First-principles data

| Crystal | Symmetry | System | Method | Remark | Result |
|---|---|---|---|---|---|
| hydroxyl-terminated α-Al2O3(0001) (15.3 μ-OH/nm²) | - | band of the C-C stretch of CH bonded to two C and Ru (mixed with the bend of CH bonded to two C and Ru; the lower in wavenumber of 2 such; 2 modes per cell) at the reacting site after the step O-H* + Ru(EtCp)2 → O-Ru(EtCp)* + EtCpH, supercell cross-section 1.4 nm² | rev-vdW-DF2 | not checked against measurements; the product may have lower forms | out-of-plane IR intensity per cell 0.3 km/mol |
| monoclinic zirconia | P2_1/c | defect pair of a hafnium-on-zirconium substitution and a nitrogen-on-oxygen substitution, charge +2, spin 1/2, on the O site with 3 Zr at a mean 2.09 Å, about C1 symmetry, nucleus: Hf with 6 O at 2.06 to 2.25 Å and 1 N at 2.24 Å, part of the defect, 2.24 Å from the atom with the most spin | r2SCAN on HSE06 geometries | the isotropic part lacks core polarization | isotropic component of the ¹⁷⁷Hf hyperfine tensor -17.7 MHz; dipolar ¹⁷⁷Hf hyperfine coupling constant T (A∥ = a_iso + 2T) -0.88 MHz |
| trinickel silicide (Ni3Si) | Pm-3m | iron diffusion via vacancies, Ni sublattice, paired with V_Ni, rich limits at the elemental references or the onset of spontaneous vacancy formation, other compounds not considered | optB86b-vdW on r2SCAN geometries | the same calculation in r2SCAN missed its lab check; an upper bound; diffusion in real samples may be far faster | Q with thermal equilibrium vacancies (Ni-rich limit) 2.53 eV; Q with thermal equilibrium vacancies (Si-rich limit) 1.93 eV |
| gaseous InMe(hfac) | - | name: (hexafluoroacetylacetonato)(methyl)indium | G0W0@ωB97X-D3(BJ)//ωB97X-D3(BJ) | not checked against measurements | EB of occupied level 1 (numbered from the HOMO, degenerate levels grouped) 8.0 eV; EB of occupied level 2 (numbered from the HOMO, degenerate levels grouped) 10.0 eV; EB of occupied level 3 (numbered from the HOMO, degenerate levels grouped) 10.6 eV; EB of occupied level 4 (numbered from the HOMO, degenerate levels grouped) 11.0 eV; EB of occupied level 5 (numbered from the HOMO, degenerate levels grouped) 11.4 eV; EB of occupied level 6 (numbered from the HOMO, degenerate levels grouped) 12.7 eV |
| otherwise chlorine-terminated Ge(001) 2x1 surface | - | reaction C2H2(g) → C2H2* (addition to dangling bonds; one C atom bonds to each site) at the two atoms of one dimer (bare Ge and bare Ge), periodic surface cell, 2.56 nm² | HSE06-D3(BJ)//r2SCAN+rVV10 | not checked against measurements | reactant adsorption energy (negative if bound) -0.92 eV; reaction energy ΔE, separated reactants → product -2.29 eV |
| amorphous SiO2 surface model (OH coverage = 4.1 nm⁻²) | - | band of the symmetric C-H stretch of CH2 bonded to two C (mixed with the symmetric C-H stretch of CH3 bonded to C; one mode per cell) at the reacting site after the step O-H* + O-Si(nPr)Cl2* → (O)2Si(nPr)Cl* + HCl (earlier: Si(nPr)Cl3 binds at O-H and loses Cl as HCl), supercell cross-section 1.5 nm² | r2SCAN+rVV10 | such values missed their lab check in r2SCAN+rVV10; one small patch, and a learned potential made the glass; the product may have lower forms | harmonic wavenumber 3022 cm-1; band position with Morse anharmonic correction 2894 cm-1; ν̃_harm with H replaced by ²H 2197 cm-1 |
| O vacancy near the amorphous La2O3/amorphous HfO2 interface | - | a-HfO2 side, 5.4 Å from interface 1, site with 3 Hf nearest neighbors | HISS | one site in one model; not converged with the cell's size; a lower structure may be missing; the same calculation in HSE06 missed its lab check | effective correlation energy U (negative for negative-U behavior), charge state +1 -0.61 eV |
| free-standing hexagonal BN monolayer with one N atom replaced by Mo | - | - | r2SCAN+rVV10 | the conduction band edge is a weakly bound state; such values missed their lab check | (+/0) donor level below the conduction band 4.85 eV; (0/-) acceptor level below the conduction band 1.35 eV |